{"compound": "Sr₂SnO₄ (strontium orthostannate)", "space_group": "Cmce, #64", "system": "Fe-on-Sn substitution (Fe_Sn), 1-in-4 replacement", "method": "HSE06", "unit-cell edge length a [Å]": 5.686, "cell parameter along the b axis [Å]": 12.38, "lattice parameter c [Å]": 5.742, "average bond length at the dopant site (6 nearest neighbors) [Å]": 1.944, "relative change in volume per atom [%]": -2.497}
{"compound": "CrPt₁₄Rh", "space_group": "P4/mmm, #123", "system": "Ni-on-Pt substitution (Ni_Pt) (site 5 of 5), 1-in-28 replacement", "method": "PBEsol", "remark": "doubtful", "unit-cell edge length a [Å]": 5.489, "lattice parameter c [Å]": 7.775, "average bond length at the dopant site (12 nearest neighbors) [Å]": 2.709, "relative change in volume per atom [%]": -0.852}
{"compound": "FeGa₅Hf", "space_group": "P4/mmm, #123", "method": "r²SCAN", "unit-cell edge length a [Å]": 4.070, "lattice parameter c [Å]": 6.623, "density ρ [g/cc]": 8.822, "average nearest-neighbor distance [Å]": 2.539, "average bond length from Hf to its 12 closest atoms [Å]": 2.876}
{"compound": "triclinic La₂O₉W₂", "system": "Ge-on-W substitution (Ge_W) (5-fold site), 1-in-4 replacement", "method": "HSE06", "unit-cell edge length a [Å]": 7.081, "cell parameter along the b axis [Å]": 7.226, "lattice parameter c [Å]": 7.240, "average bond length at the dopant site (5 nearest neighbors) [Å]": 1.815, "relative change in volume per atom [%]": -1.288}
{"compound": "Ba₃O₉Ru₂Zr", "space_group": "P6₃/mmc, #194", "system": "Cr-on-Ru substitution (Cr_Ru), 1-in-4 replacement", "method": "r²SCAN", "unit-cell edge length a [Å]": 5.800, "lattice parameter c [Å]": 14.27, "average bond length at the dopant site (6 nearest neighbors) [Å]": 1.976, "relative change in volume per atom [%]": -0.123}
{"compound": "As₂SSe₂", "space_group": "P1̄, #2", "method": "rVV10", "unit-cell edge length a [Å]": 3.526, "cell parameter along the b axis [Å]": 8.759, "lattice parameter c [Å]": 9.438}
{"compound": "Ge₇Sn₅", "space_group": "P2, #3", "method": "r²SCAN", "unit-cell edge length a [Å]": 6.052, "cell parameter along the b axis [Å]": 6.067, "lattice parameter c [Å]": 9.556}
{"compound": "AgCu2SbTe4", "space_group": "I-42m", "system": "As substituting for Te, 1 in 20", "method": "r²SCAN", "unit-cell edge length a [Å]": 6.189, "lattice parameter c [Å]": 12.17, "average bond length at the dopant site (4 nearest neighbors) [Å]": 2.465, "relative change in volume per atom [%]": -1.400}
{"compound": "Cd₃GaInO₆", "space_group": "R3m, #160", "system": "N-on-O substitution (N_O) (site 5 of 6), doped with 4.17% nitrogen", "method": "r²SCAN", "unit-cell edge length a [Å]": 3.462, "lattice parameter c [Å]": 44.65, "average bond length at the dopant site (4 nearest neighbors) [Å]": 2.243, "relative change in volume per atom [%]": 0.318}
{"compound": "In5Al3As2Sb6", "space_group": "Pm", "system": "Te substituting for Sb (site 1 of 6), 1 in 12", "method": "r²SCAN", "unit-cell edge length a [Å]": 9.064, "cell parameter along the b axis [Å]": 4.453, "lattice parameter c [Å]": 12.46, "average bond length at the dopant site (4 nearest neighbors) [Å]": 2.913, "relative change in volume per atom [%]": 0.967}
{"compound": "FeO₆Sn₂Zn", "space_group": "R3, #146", "system": "Ga-on-Fe substitution (Ga_Fe), 1-in-4 replacement", "method": "r²SCAN", "remark": "doubtful: the cells may differ in a second way, such as a distortion that only some of them made, so their differences needn't come from the stated change", "unit-cell edge length a [Å]": 5.328, "lattice parameter c [Å]": 14.07, "relative change in volume per atom [%]": -0.015}
{"compound": "CaTiF₆ (calcium hexafluorotitanate)", "space_group": "C2/m, #12", "system": "Sr-on-Ca substitution (Sr_Ca), 1-in-4 replacement", "method": "r²SCAN", "remark": "doubtful: the cells may differ in a second way, such as a distortion that only some of them made, so their differences needn't come from the stated change", "unit-cell edge length a [Å]": 9.839, "cell parameter along the b axis [Å]": 5.841, "lattice parameter c [Å]": 5.620, "average bond length at the dopant site (6 nearest neighbors) [Å]": 2.391, "relative change in volume per atom [%]": -5.425}
{"compound": "Nb3Ti5C8", "space_group": "R3m", "system": "Sc substituting for Ti (site 4 of 5), 20% Sc", "method": "r²SCAN", "unit-cell edge length a [Å]": 3.133, "lattice parameter c [Å]": 61.35, "average bond length at the dopant site (6 nearest neighbors) [Å]": 2.306, "relative change in volume per atom [%]": 2.723}
{"compound": "CN₇Nb₃Ti₅", "space_group": "Cm, #8", "system": "Bi-on-Ti substitution (Bi_Ti) (site 3 of 4), 1-in-10 replacement", "method": "r²SCAN", "unit-cell edge length a [Å]": 6.184, "cell parameter along the b axis [Å]": 8.740, "lattice parameter c [Å]": 6.206, "average bond length at the dopant site (6 nearest neighbors) [Å]": 2.326, "relative change in volume per atom [%]": 4.258}
{"compound": "Co₉Ta₂W", "system": "(0001)-oriented slab, parent-cubic {111} orientation, with a thickness of about 12 Å", "method": "PBEsol", "unit-cell edge length a [Å]": 5.056, "average nearest-neighbor distance [Å]": 2.471, "out-of-plane distance between the outermost atoms [Å]": 10.24}
{"compound": "AgAu₂", "space_group": "Fddd, #70", "system": "Mg-on-Ag substitution (Mg_Ag), 1-in-8 replacement", "method": "r²SCAN", "unit-cell edge length a [Å]": 5.851, "cell parameter along the b axis [Å]": 5.854, "lattice parameter c [Å]": 24.42, "average bond length at the dopant site (12 nearest neighbors) [Å]": 2.896, "relative change in volume per atom [%]": -0.127}